Computed values

Within HSE06-D3(BJ)//r2SCAN+rVV10 with a CCSD(T) cluster correction, the etch step (*Si)(*SiH)2SiI + HI(g) → (*SiH)2SiI2 + *SiH (HI breaking the Si-Si back bond) on slab of Si(110) whose top-layer atoms are each capped with one H (A$_{cell}$ = 1.25 nm²) (remark: not checked against measurements) is found to have a pre-reaction adsorption energy (negative = favorable) of -0.23 eV and a product energy minus the sum of the isolated reactant energies of -0.29 eV.
Within ωB97M-V//r2SCAN+rVV10 with a CCSD(T) cluster correction, the reaction N-H* + Sb(NMe2)3 → N-Sb(NMe2)2* + HNMe2 (first ligand exchange) on β-Si3N4(0001) with 6.0 NH2 and 6.0 NH per nm² (1.50 nm² cell) (remark: not checked against measurements) is found to have an adsorption energy prior to reaction, negative for binding of -0.73 eV, an energy of the separated products relative to the separated reactants of -0.63 eV and an energy of reaction from isolated reactants to adsorbed products, before any product desorbs of -0.12 eV.